DFT results

Crystal	Space group	Case	Method	Remark	Result
BaSrPb6	Fm-3m	-	PBE	-	mean density of states in a window of roughly ±0.4 eV centred on EF 0.462 states/eV per atom; Hill shear modulus 20.12 GPa; Young's modulus E in the Hill approximation 50.60 GPa; Poisson's ratio from the Hill-averaged bulk and shear moduli 0.257; longitudinal sound speed in the polycrystalline material 2.583 km s⁻¹; transverse sound velocity vt of the polycrystalline aggregate 1.477 km s⁻¹
GaBSb2	P3m1	-	MACE-MPA-0 (machine-learned potential)	-	formation energy from the elements 0.3 eV per atom
Sc4SeS5	-	neutral S vacancy (site 1 of 5) in a sheet, 30-atom cell	r2SCAN+D3(BJ)-ATM	doubtful	conduction band minimum below the vacuum level 5.1 eV
orthorhombic TiW	#65	(010) surface, 13.7 Å film	optB88-vdW	doubtful: it includes the strain energy of another functional's geometry	surface energy γ 2.6 J/m²
monoclinic YNbO4	#13	(001) surface, 5.3 Å film	PBE0@PBE	-	VBM depth below vacuum 8.9 eV
monoclinic PtPd	#12	(100) surface, 13.7 Å film	PBE	-	theoretical energy band gap 0.0 eV
2H-SiC	#186	point defect Cl(C), 1 in 18	PBEsol	-	substitution energy E_sub 6.0 eV
tetragonal ordered Hf0.5Zr0.5N	#129	-	PBE+SOC	-	mean density of states in a window of roughly ±0.4 eV centred on EF 0.306 states/eV per atom